Simulation summary

InGaZnO4 (amorphous), O atom (bonded to 1 In and 2 Ga; 3.74 Å from the defect) at interstitial H (charge +1; as a hydroxyl; nearest metals Ga at 2.3 Å, Zn at 2.6 Å, In at 2.8 Å, In at 2.9 Å and In at 3.0 Å) by HSE06 on r2SCAN geometries (remark: such values missed their lab check; a learned potential made the glass; includes a lasting rearrangement of the glass) → ¹⁷O QCC (C_Q) 5.81 MHz
amorphous In-Ga-Zn oxide (In:Ga:Zn = 5:1:6), O atom (bonded to 3 In and 1 Zn at 2.08 to 2.27 Å), defect-free, quenched sample 3 by DFT-r2SCAN (remark: such values missed their lab check; a learned potential made the glass) → ¹⁷O QCC (C_Q) 1.99 MHz, quadrupole asymmetry parameter η 0.21
amorphous InGaO_x (In/Ga = 1/1), O atom (bonded to 3 In and 1 Ga; 3.68 Å from the defect) at an O vacancy (charge 0; the missing O was bonded to 3 Ga; nearest metals Ga at 1.5 Å, Ga at 1.7 Å, Ga at 2.5 Å, In at 3.0 Å and Ga at 3.3 Å) by DFT-r2SCAN (remark: such values missed their lab check; a learned potential made the glass) → ¹⁷O QCC (C_Q) -1.92 MHz, quadrupole asymmetry parameter η 0.71
amorphous phase of In-Ga-Zn-O with 4:2:3 cation stoichiometry, O atom (bonded to 1 In and 2 Zn; 3.35 Å from the defect) at an O vacancy holding one H (charge +1; as H on metal; the missing O was bonded to 3 In; nearest metals In at 2.1 Å, In at 2.2 Å, In at 2.4 Å, In at 3.1 Å and In at 3.2 Å) by HSE06 on r2SCAN geometries (remark: such values missed their lab check; a learned potential made the glass) → ¹⁷O QCC (C_Q) 5.97 MHz
amorphous phase of In-Ga-Zn-O with 5:1:3 cation stoichiometry, O atom (bonded to 2 In and 1 Ga at 1.83 to 2.38 Å), defect-free, quenched sample 2 by DFT-r2SCAN (remark: such values missed their lab check; a learned potential made the glass) → ¹⁷O QCC (C_Q) 4.52 MHz, quadrupole asymmetry parameter η 0.52
amorphous In-Ga-Zn oxide (In:Ga:Zn = 10:1:1), O atom (bonded to 4 In; 2.80 Å from the defect) at an O vacancy holding one H (charge -1; as H on metal; the missing O was bonded to 4 In; nearest metals In at 2.2 Å, In at 2.2 Å, In at 2.2 Å, In at 2.3 Å and In at 3.6 Å) by HSE06 on r2SCAN geometries (remark: such values missed their lab check; a learned potential made the glass; it may ionize in a larger cell; metals trap two of the electrons, and in HSE06 such forms are almost never as stable as charge +1) → ¹⁷O QCC (C_Q) 1.73 MHz
In2O3 (amorphous), O atom (bonded to 4 In at 2.07 to 2.28 Å), defect-free, quenched sample 4 by LAK on r2SCAN geometries (remark: such values missed their lab check; a learned potential made the glass) → ¹⁷O QCC (C_Q) 3.19 MHz
amorphous phase of In-Ga-Zn-O with 1:1:2 cation stoichiometry, O atom (bonded to 2 In and 2 Zn; 3.53 Å from the defect) at an O vacancy holding one H (charge -1; as H on metal; the missing O was bonded to 1 In, 1 Ga and 2 Zn; nearest metals Zn at 2.0 Å, Ga at 2.0 Å, In at 2.1 Å, Zn at 2.3 Å and Zn at 3.4 Å) by LAK on r2SCAN geometries (remark: such values missed their lab check; a learned potential made the glass; it may ionize in a larger cell; metals trap two of the electrons, and in HSE06 such forms are almost never as stable as charge +1) → ¹⁷O QCC (C_Q) 3.54 MHz